Computed values

| Formula | Symmetry | Case | Theory | Remark | Result |
|---|---|---|---|---|---|
| monoclinic lithium boron nitride | P2₁/c | Bᵢ | r2SCAN with HSE06 band edges | further charges may be stable | (1−/2−) defect level above the top of the valence band 3.91 eV; (1−/2−) defect level below the bottom of the conduction band 0.79 eV; (2−/3−) defect level above the top of the valence band 4.39 eV; (2−/3−) defect level below the bottom of the conduction band 0.32 eV |
| Rb5UO6 | C2/m | - | r²SCAN | - | net magnetization 0.00 μB/atom |
| gurimite (barium orthovanadate) | - | Vac_V | r2SCAN with HSE06 band edges | - | (1−/2−) defect level above the top of the valence band 3.44 eV; (1−/2−) defect level below the bottom of the conduction band 1.94 eV; (3−/5−) defect level above the top of the valence band 3.85 eV; (3−/5−) defect level below the bottom of the conduction band 1.53 eV |
| LaTe3 | Cmcm | - | HSE06 + SOC | - | intrinsic S_aa(300 K) 0 μV/K; intrinsic S_aa(900 K) -1 μV/K; thermopower S (undoped, c direction, 300 K) 0 μV/K; thermopower S (undoped, c direction, 900 K) -1 μV/K |
| rhombohedral Mg₂STe | R3m | - | r2SCAN and r2SCAN+rVV10 | signs depend on the cell's orientation | electro-optic coefficient r22 0.16 pm/V |
| monoclinic Sb₂Te₅ | C2/m | free carriers (electrons) | r2SCAN + SOC | The undoped crystal's own electrons and holes change the coefficient by 10 μV/K or more up to 10¹⁹ per cm³ at 600 K and up to 10¹⁹ at 900 K, and the second set's often at heavier doping and lower temperature too. Those values hang on the gap, and on giving electrons and holes the same relaxation time. r2SCAN usually makes a gap too narrow. HSE06 gives these bands a gap of 0.49 eV | Seebeck coefficient at 600 K and a carrier concentration of 1e+21 cm⁻³ -69 μV/K |
| trigonal O₄Rb₂TbY | P3̄m1 | vanadium incorporated on the yttrium sublattice | DD-RSH-CAM | 4f levels left out | (2+/1+) defect level above the top of the valence band 2.01 eV; (0/1−) defect level below the bottom of the conduction band 2.07 eV |
| trigonal MgO₅Zn₄ | P3m1 | - | r²SCAN | - | square root of the per-axis mean-square displacement (MSD) of Mg at 0 K 0.050 Å; square root of the per-axis mean-square displacement (MSD) of Zn at 0 K 0.043 Å; square root of the per-axis mean-square displacement (MSD) of O at 0 K 0.054 Å |
| Mn2Ga5 | P4/mbm | - | r2SCAN + SOC | - | MAE/V -0.81 MJ/m³; magnetocrystalline anisotropy energy -0.26 meV per magnetic atom |
| rhombohedral AuLi₆Sn | R3̄m | 197Au nuclear gamma resonance (NGR) spectrum | r²SCAN | - | gold quadrupole splitting Δ 1.46 mm/s; electric field gradient (EFG) V_zz at gold nuclei 13.8 ×10²¹ V/m²; Au quadrupolar asymmetry parameter η_Q 0.00 |
| monoclinic N₃Sr₂Ta | C2/c | S_N, 8f (0.17, 0.34, 0.37), growth conditions giving the lowest defect formation energy | r2SCAN with HSE06 band edges | - | defect formation energy at the valence band maximum (q = +1) -0.42 eV |
| Y3CuO6 | P-1 | interstitial Cu | r2SCAN with HSE06 band edges | further charges may be stable | number of unpaired electrons (q = +1) 2 |
| GeSiTe3 | P-31m | neutral Ge vacancy, Ge-rich | r2SCAN+rVV10 | - | formation energy of the unrelaxed defect 1.66 eV |
| monoclinic Cl₁₁IrLa₆ | C2/m | - | r2SCAN+rVV10 | - | electric field gradient (EFG) V_zz at iridium nuclei 99.1 ×10²¹ V/m²; Ir quadrupolar asymmetry parameter η_Q 0.07; abs(C_Q) for Ir 1954 MHz; highest ν_NQR(Ir) 978 MHz |
| A-site-ordered perovskite Cu₃Fe₄HoO₁₂ | Im3̄ | absolute temperature 300 K | r2SCAN+U | - | phonon frequency below which 50% of the heat is carried 120 cm⁻¹; phonon frequency below which 90% of the heat is carried 493 cm⁻¹ |
| 15R-ZnS | R3m | electrons | r2SCAN + SOC | - | Seebeck coefficient at 900 K and a carrier concentration of 1e+18 cm⁻³ -433 μV/K |